Simulation summary

Q: What does r²SCAN give for interstitial fluorine at the 90° Shockley partial with an phosphorus core in cubic indium monophosphide (InP) (F-43m) (Burgers vector 1/6⟨112⟩, line along ⟨110⟩, glide plane (111), core structure: glide set, with the double-period reconstruction, one defect per 16.7 Å of line)?
A: The shortest interatomic distance to F at the core in charge state -1 is 2.26 angstrom, the Löwdin atomic charge of F at the dislocation core (defect charge state -1) is -0.55 e, the distance of the lowest-energy site from the dislocation core centre, charge state -1 is 1.8 angstrom and the percentage excess in Voronoi volume, in the pristine core, at its preferred site in charge state -1 is 1.8 %.

Task: estimate the r²SCAN result for interstitial fluorine at the 90° Shockley partial with an arsenic core in cubic gallium monoarsenide (GaAs) (F-43m) (Burgers vector 1/6⟨112⟩, line along ⟨110⟩, glide plane (111), core structure: glide set, with the double-period reconstruction, one defect per 16.0 Å of line).
Answer: shortest interatomic distance to F at the core in charge state -1 1.99 angstrom, Löwdin atomic charge of F at the dislocation core (defect charge state -1) -0.51 e, distance of the lowest-energy site from the dislocation core centre, charge state -1 1.8 angstrom and percentage excess in Voronoi volume, in the pristine core, at its preferred site in charge state -1 4.4 %